Simulation summary

Task: estimate the SOGGA result for L21 NbCo$_{2}$Al.
Answer: volume 12.7 Å³/atom